Relaxed structures from a DFT study of an O vacancy near the interface of Hf0.5Zr0.5O2/SiO2 on Si(001)

They can include metastable forms and reference structures, such as a clean host or a free molecule. Learned potentials proposed many of the starting structures, and made any amorphous part.

A periodic cell (H8Hf34O259Si244Zr32, charge +1, net moment 1 μB), relaxed in HSE06:
577
Lattice="10.8885 10.8885 0 -10.8885 10.8885 0 1.0861 -0.355 38.0228" pbc="T T T"
O -8.03 13.61 0.148
O 2.857 13.608 0.149
O -2.561 8.106 0.208
O -2.56 18.995 0.21
Si -1.422 9.262 0.274
Si -6.855 14.734 0.295
Si 4.033 14.732 0.296
Si -1.42 20.15 0.276
Si 1.6 1.723 0.422
Si 2.011 7.051 0.387
Si -6.778 9.387 0.437
Si 4.11 9.385 0.438
Si 1.599 12.61 0.423
Si 2.012 17.94 0.386
Si -3.678 6.967 0.507
Si -3.677 17.856 0.508
Si -1.707 3.57 0.626
Si -3.379 12.682 0.588
Si 7.51 12.681 0.589
Si -1.707 14.458 0.627
Si 0.248 8.145 1.557
Si -8.056 10.94 1.63
Si 2.832 10.939 1.63
Si 0.249 19.033 1.557
Si 3.029 5.455 1.726
Si -2.405 10.9 1.722
Si 8.484 10.9 1.724
Si -5.215 13.666 1.669
Si 5.674 13.665 1.669
Si 3.03 16.344 1.725
Si -2.573 5.382 1.812
Si -5.249 8.189 1.754
Si 5.64 8.188 1.755
Si -2.572 16.27 1.813
Si 0.107 2.758 1.859
Si 0.107 13.646 1.859
Si -1.097 6.792 3.005
Si -9.357 9.533 3.007
Si 1.531 9.533 3.007
Si -6.615 12.265 2.988
Si 4.273 12.264 2.988
Si -1.097 17.68 3.006
Si 1.562 4.155 3.075
Si -6.543 6.797 3.132
Si 4.345 6.797 3.133
Si -3.852 9.567 3.055
Si 7.036 9.567 3.056
Si 1.562 15.042 3.074
Si -1.101 1.29 3.197
Si -3.962 4.106 3.165
Si -1.101 12.177 3.196
Si -3.962 14.994 3.166
Si -2.537 2.706 4.442
Si 0.216 5.487 4.447
Si -7.973 8.188 4.391
Si -2.48 8.163 4.377
Si 2.915 8.188 4.391
Si -5.256 10.914 4.39
Si 5.633 10.913 4.391
Si -7.958 13.627 4.386
Si -2.536 13.594 4.441
Si 2.931 13.626 4.385
Si 0.217 16.374 4.447
Si -2.48 19.051 4.378
Si -5.243 5.466 4.542
Si -10.629 10.835 4.502
Si 0.259 10.835 4.502
Si -5.243 16.354 4.544
Si -1.155 4.091 5.778
Si 4.254 4.081 5.809
Si -3.829 6.835 5.809
Si 1.57 6.845 5.785
Si -6.601 9.542 5.766
Si -1.15 9.496 5.801
Si 4.287 9.542 5.766
Si -9.281 12.26 5.793
Si -3.904 12.251 5.784
Si 1.608 12.259 5.792
Si 6.983 12.251 5.785
Si -1.154 14.978 5.777
Si 4.254 14.969 5.808
Si -3.829 17.723 5.809
Si 1.571 17.732 5.785
Si -1.15 20.385 5.801
Si 0.215 2.729 7.137
Si 2.912 5.473 7.141
Si -5.225 8.191 7.142
Si 5.663 8.192 7.141
Si -2.523 10.885 7.118
Si 8.365 10.886 7.117
Si -5.248 13.617 7.144
Si 0.216 13.616 7.136
Si 5.638 13.618 7.145
Si 2.913 16.36 7.14
Si -2.495 5.449 7.169
Si 0.209 8.159 7.17
Si -7.934 10.906 7.164
Si 2.954 10.906 7.165
Si -2.493 16.337 7.168
Si 0.21 19.046 7.169
Si -1.172 1.363 8.478
Si -3.888 4.083 8.502
Si 1.561 4.117 8.494
Si -6.592 6.81 8.494
Si -1.144 6.809 8.542
Si 4.296 6.812 8.494
Si -9.315 9.53 8.502
Si -3.859 9.547 8.506
Si 1.572 9.532 8.503
Si 7.028 9.549 8.505
Si -6.572 12.268 8.528
Si -1.17 12.251 8.478
Si 4.314 12.269 8.529
Si -3.886 14.971 8.501
Si 1.563 15.004 8.494
Si -1.142 17.695 8.54
Si 2.954 2.786 9.84
Si 0.171 10.872 9.835
Si 11.059 10.87 9.83
Si 2.952 13.674 9.845
Si -5.239 5.448 9.865
Si 0.211 5.445 9.89
Si 5.65 5.448 9.863
Si -7.934 8.182 9.861
Si -2.52 8.181 9.885
Si 2.954 8.185 9.863
Si 8.369 8.18 9.879
Si -5.192 10.913 9.874
Si 5.695 10.916 9.874
Si -2.537 13.597 9.857
Si 8.349 13.598 9.858
Si 0.214 16.331 9.889
Si 1.562 1.38 11.075
Si 1.559 12.272 11.084
Si -1.202 4.087 11.199
Si -3.9 6.818 11.223
Si 1.586 6.826 11.221
Si 6.989 6.821 11.219
Si -6.531 9.535 11.201
Si 4.355 9.541 11.202
Si -1.198 14.973 11.198
Si 1.588 17.711 11.222
Si 4.317 4.109 11.272
Si -1.181 9.544 11.272
Si 9.707 9.542 11.266
Si -3.858 12.249 11.29
Si 7.027 12.25 11.292
Si 4.317 14.997 11.276
Si 0.174 2.656 12.434
Si -7.92 10.975 12.403
Si 2.968 10.979 12.411
Si 0.171 13.546 12.448
Si -2.55 5.466 12.576
Si 2.966 5.521 12.606
Si -5.204 8.184 12.637
Si 0.222 8.179 12.583
Si 5.683 8.187 12.632
Si -2.546 16.356 12.568
Si 2.968 16.409 12.612
Si 0.221 19.066 12.579
Si -2.554 10.857 12.707
Si 8.333 10.852 12.7
Si -5.21 13.621 12.656
Si 5.678 13.624 12.664
Si 1.531 4.047 13.706
Si -9.219 9.606 13.746
Si 1.532 14.939 13.716
Si 1.667 9.611 13.754
Si -1.158 6.82 13.931
Si -6.608 12.206 13.926
Si 4.279 12.212 13.937
Si 9.787 12.214 13.93
Si -1.159 17.708 13.927
Si 4.252 6.932 14.046
Si -1.108 12.22 13.951
Si -3.872 15.018 14.016
Si 7.015 15.017 14.031
Si -6.632 6.927 14.055
Si -3.882 9.483 14.154
Si 7.006 9.482 14.152
Si 2.621 2.52 15.061
Si 0.045 5.183 15.065
Si 2.622 13.419 15.079
Si 0.045 16.079 15.071
Si 0.564 0.189 15.163
Si -2.16 2.972 15.191
Si -7.604 8.784 15.22
Si 3.285 8.787 15.222
Si -5.788 10.41 15.231
Si 5.102 10.409 15.232
Si 0.566 11.083 15.175
Si -2.168 13.879 15.204
Si -5.028 5.776 15.322
Si 5.856 5.773 15.298
Si 8.239 7.843 15.464
Si -2.643 7.851 15.469
O 1.564 1.399 15.601
O 1.566 12.295 15.613
O -1.046 4.088 15.674
O -1.049 14.989 15.684
O -3.82 6.772 15.782
O 7.059 6.766 15.78
H 0.83 5.807 16.152
H 0.822 16.704 16.165
O 3.044 3.325 16.409
O 3.035 14.231 16.427
O 8.179 13.096 16.53
O 0.336 10.269 16.585
H -5.511 10.841 16.632
H 5.383 10.832 16.635
O -2.734 13.153 16.556
O 0.328 21.152 16.572
O 5.114 5.38 16.696
O 2.513 8.673 16.701
O 5.13 16.301 16.735
O 2.506 19.558 16.694
O -1.967 8.114 16.956
O -1.968 18.981 16.951
Si 1.309 9.38 17.547
Si 1.302 20.268 17.538
O 6.48 14.448 17.925
Si 2.577 3.391 17.95
O -0.845 5.946 18.007
Si 7.869 13.626 18.021
Si 2.597 14.289 17.978
O -4.384 14.522 18.013
O -0.835 16.83 18.047
O 1.063 4 18.082
Si 5.288 4.688 18.128
Si -3.017 13.661 18.059
O 1.088 14.906 18.148
Si 5.323 15.55 18.139
Si -1.085 7.536 18.198
O 0.355 8.268 18.232
Si -1.088 18.423 18.2
O 0.347 19.16 18.23
O -1.667 3.51 18.51
O 3.812 4.218 18.629
Si -0.386 4.523 18.644
O -8.237 12.807 18.584
O 2.668 12.808 18.596
O -1.637 14.389 18.563
O -8.911 10.272 18.709
O 1.986 10.272 18.721
O 3.84 15.107 18.65
Si -0.364 15.419 18.7
O -3.422 12.433 19.005
O 7.481 12.423 19.004
O -4.944 5.584 19.32
O 5.826 5.68 19.298
Si -8.829 11.662 19.535
Si 2.073 11.662 19.543
O -1.851 7.782 19.639
O -1.869 18.682 19.632
O 0.554 1.262 19.916
O 0.566 12.155 19.922
O -4.242 10.119 20.01
O 6.641 10.122 20.008
O -0.167 4.759 20.223
Si -3.366 11.471 20.284
Si 7.53 11.468 20.287
O -0.171 15.667 20.289
O 9.116 11.147 20.493
O -1.774 11.167 20.481
Si -4.518 5.224 20.838
Si -4.592 16.16 20.787
O -7.961 11.51 20.886
O 2.936 11.517 20.899
O -3.143 15.462 20.98
Si -0.505 1.039 21.086
O -3.071 4.59 21.141
Si -0.503 11.931 21.08
Si -1.68 8.023 21.234
Si -1.692 18.904 21.227
Hf -4.9 8.822 21.32
Hf 5.981 8.848 21.33
O -4.546 6.696 21.535
O 6.351 6.711 21.53
O -5.628 15.104 21.468
O 5.272 15.079 21.477
O -0.52 8.989 21.633
O -0.518 19.838 21.645
O 3.234 5.798 21.727
O -3.816 12.139 21.677
O 7.073 12.123 21.682
O 3.236 16.675 21.738
Zr -1.157 4.496 21.836
Zr -1.349 15.333 21.765
O -0.855 2.428 21.92
O -6.754 8.267 21.924
O 4.145 8.269 21.935
O -0.863 13.333 21.904
O -3.034 8.59 22.039
O 7.852 8.597 22.047
O -1.547 6.622 22.095
O -1.591 17.477 22.063
O 2.847 3.183 22.218
Si 3.874 4.408 22.241
O 1.552 7.732 22.21
O 2.839 14.083 22.261
Si 3.896 15.294 22.255
O 1.533 18.571 22.253
O 0.145 0.298 22.376
Si 3.016 7.226 22.432
O 0.139 11.208 22.381
Si 3.018 18.108 22.436
O -5.454 10.274 22.622
O 5.404 10.301 22.629
Hf 3.164 11.934 22.811
Hf -7.759 11.957 22.794
O 0.399 4.811 23.192
Zr 0.687 9.26 23.172
Zr 0.686 20.147 23.182
O -8.301 9.992 23.316
O 2.593 9.996 23.329
Zr -3.295 6.665 23.357
Zr 7.582 6.707 23.368
Hf -4.304 11.763 23.564
Hf 6.594 11.77 23.575
O -6.005 12.826 23.605
O 4.9 12.844 23.627
O 1.591 1.845 23.766
O 1.612 12.7 23.787
O 3.864 4.626 23.895
O -4.412 5.052 23.877
O 3.873 15.521 23.907
O -1.927 15.744 23.884
O -4.35 15.947 23.887
Hf -0.45 1.582 23.978
O -2.026 4.904 23.978
Hf -0.438 12.474 23.982
O -2.465 12.894 24.034
O 8.411 12.903 24.044
O 3.351 7.238 24.1
O -4.999 7.642 24.103
O 5.881 7.638 24.102
O 3.363 18.139 24.101
Hf 1.85 3.853 24.227
Zr -6.441 9.229 24.174
Zr 4.443 9.229 24.191
Hf 1.934 14.677 24.271
O 0.584 7.86 24.728
Zr -0.458 6.05 24.786
O -2.164 7.466 24.836
O -0.257 10.673 24.796
O 10.626 10.667 24.793
Zr -0.503 16.95 24.838
O 0.544 18.762 24.753
O -4.646 10.191 24.948
O 6.262 10.18 24.943
O -2.183 18.336 24.864
Hf 5.052 5.938 25.049
O -7.174 11.224 25.132
O 3.736 11.23 25.137
Zr -3.365 14.507 25.082
Zr 7.524 14.543 25.073
Hf 5.06 16.849 25.053
O 0.121 3.089 25.311
O 0.139 14.028 25.288
O 1.408 16.413 25.291
O 1.394 5.506 25.5
O -4.303 12.611 25.556
O 6.591 12.591 25.585
Zr -6.349 13.097 25.766
Zr 4.586 13.086 25.799
O 2.718 3.032 25.946
O 2.729 13.928 25.947
O -5.289 14.928 25.968
O 5.598 14.93 25.984
Hf 2.158 18.239 26.047
Hf 2.157 7.337 26.07
O -7.185 8.782 26.089
O 3.713 8.79 26.096
O -4.184 6.289 26.389
O 6.701 6.293 26.398
O 3.73 16.925 26.547
O 3.772 6.061 26.566
O -2.255 9.77 26.588
O 8.637 9.761 26.601
O -1.095 6.016 26.662
O -1.075 16.878 26.675
Hf -2.576 7.593 26.846
Hf -0.348 10.461 26.844
Hf 10.547 10.467 26.842
Zr -4.054 10.645 26.82
Zr 6.843 10.65 26.824
O 1.477 0.796 26.925
Hf 8.288 7.607 26.892
O 1.277 9.144 26.937
O 1.477 11.691 26.911
O 1.278 20.028 26.938
O -2.893 3.767 26.974
Zr -7.857 10.486 26.983
Zr 3.028 10.482 26.988
O -2.884 14.658 26.965
O -0.938 1.487 27.126
O -0.937 12.388 27.107
Hf 0.936 2.735 27.219
Hf 0.923 13.613 27.239
O -6.164 11.794 27.394
O 4.731 11.778 27.409
O -4.356 8.817 27.627
O 6.544 8.809 27.639
Zr -4.381 4.932 27.96
Zr -4.387 15.826 27.958
O 1.913 6.899 28.11
O -0.921 7.932 28.109
O 1.874 17.755 28.073
O -0.93 18.797 28.124
O -3.605 12.047 28.231
O 7.287 12.042 28.24
O -0.49 3.938 28.266
O -0.495 14.823 28.273
O 2.255 3.777 28.39
O 2.254 14.66 28.377
Hf -2.012 13.404 28.467
Hf 8.886 13.412 28.466
O -5.965 14.56 28.506
O 4.922 14.551 28.507
Zr 3.358 5.487 28.567
O -2.861 6.187 28.609
Zr 3.354 16.377 28.554
O -2.857 17.074 28.609
Hf -0.928 5.876 28.83
O -5.689 6.415 28.9
O 5.214 6.411 28.918
O 10.622 10.332 28.928
O -0.268 10.352 28.927
Hf -0.925 16.756 28.867
O -8.108 9.703 28.956
O 2.773 9.725 28.962
Zr 0.821 8.527 29.059
Zr 0.827 19.411 29.054
Zr -5.278 12.784 29.269
Zr 5.622 12.784 29.282
O 0.919 1.876 29.432
O 0.921 12.769 29.421
Hf -5.109 8.343 29.465
Hf 5.778 8.341 29.478
O -3.58 14.369 29.477
O 7.305 14.363 29.484
O -5.476 10.475 29.698
O 5.418 10.473 29.709
O -7.146 12.398 29.954
O 3.746 12.402 29.959
O 0.191 6.942 30.191
O 0.208 17.826 30.199
Hf 2.359 2.969 30.283
O -1.624 12.776 30.343
O 9.263 12.767 30.343
Hf 2.363 13.861 30.28
O 2.909 5.1 30.445
O 2.899 15.986 30.433
O -3.508 8.216 30.462
O 7.385 8.213 30.464
Hf -7.267 10.37 30.597
Hf 3.626 10.377 30.601
Zr 0.003 11.384 30.664
Zr 10.89 11.381 30.66
O -1.332 4.67 30.822
O -1.328 15.571 30.824
O -6.456 8.49 30.976
O 4.427 8.49 30.979
O 0.884 9.37 30.968
O 0.9 20.254 30.964
O -5.039 13.408 31.324
O 5.854 13.401 31.332
Zr -2.966 14.149 31.496
Zr 7.93 14.146 31.499
O 1.975 0.859 31.672
O 1.063 3.695 31.73
O 1.97 11.754 31.672
O 1.063 14.583 31.726
Si -0.299 4.508 32.044
Si -3.166 8.421 32.025
Si 7.732 8.421 32.027
Si -0.295 15.4 32.047
O 3.508 3.383 32.141
O 3.514 14.276 32.135
O -3.802 4.952 32.172
Hf 0.281 7.871 32.236
O -3.8 15.844 32.173
Hf 0.294 18.764 32.24
O 2.411 7.221 32.342
O -1.706 7.861 32.274
O 2.419 18.109 32.339
O -1.694 18.751 32.269
O -3.407 9.969 32.394
O 7.492 9.969 32.392
O -1.002 11.018 32.367
O 9.896 11.015 32.371
Zr 2.524 5.191 32.559
Si -6.054 13.496 32.6
Si 4.835 13.495 32.602
Zr 2.53 16.082 32.559
O 0.354 5.822 32.699
O -3.075 12.608 32.708
O 7.821 12.607 32.713
O 0.36 16.712 32.702
O -7.664 9.849 32.767
O 3.218 9.851 32.766
O -4.366 7.613 32.855
O 6.533 7.614 32.857
O 4.756 5.977 33.047
Hf -6.809 7.968 33.047
Hf 4.068 7.966 33.05
Si 8.424 11.149 33.019
Si -2.473 11.15 33.017
O -6.617 12.011 32.961
O 4.265 12.012 32.962
O 4.753 16.86 33.043
Si -8.128 11.372 33.069
Si 2.753 11.374 33.07
O -1.103 3.605 33.159
Si -4.49 5.962 33.195
Si 6.401 5.967 33.197
O -1.102 14.495 33.158
O -5.455 14.209 33.935
O 5.431 14.207 33.937
O 0.299 8.725 34.019
O 0.306 19.617 34.023
O 1.936 0.79 34.386
O 1.93 11.679 34.386
O 2.454 5.241 34.507
O 2.456 16.128 34.505
O -3.684 5.852 34.603
O -2.628 10.972 34.634
O 8.265 10.968 34.636
O -3.681 16.741 34.604
Si -0.888 3.444 34.822
Si -0.888 14.334 34.822
O 3.425 7.65 34.902
O 3.432 18.536 34.898
O 0.635 2.886 35.163
O 0.635 13.776 35.165
O -1.617 7.467 35.335
O -2.082 13.401 35.331
O 8.807 13.398 35.333
O -1.612 18.356 35.336
O 3.493 2.538 35.412
O -1.245 4.914 35.374
O 3.493 13.423 35.413
O -1.242 15.804 35.376
Si 1.967 1.951 35.531
Si 2.458 6.491 35.537
Si -0.129 8.151 35.458
Si 1.965 12.839 35.533
Si -5.772 13.69 35.467
Si 5.117 13.686 35.469
Si 2.463 17.379 35.535
Si -0.125 19.04 35.46
Si -2.389 6.065 35.575
O -4.677 12.473 35.6
O 6.212 12.469 35.599
Si -2.386 16.955 35.575
Si -3.068 12.147 35.653
Si 7.822 12.144 35.654
O 0.949 7.003 35.811
O 0.955 17.893 35.812
O -0.077 9.227 36.699
O -5.449 14.69 36.711
O 5.44 14.686 36.712
O -0.074 20.116 36.701
O 1.884 1.256 36.989
O 2.882 5.921 36.994
O 1.883 12.144 36.99
O 2.887 16.809 36.992
O -3.009 6 37.069
O -3.007 16.891 37.069
H -5.049 9.605 37.247
H 5.842 9.603 37.249
O -2.727 11.7 37.153
O 8.161 11.698 37.154
H -0.152 3.633 37.313
H -0.152 14.522 37.314
O -6.779 7.904 37.984
O 4.111 7.901 37.984
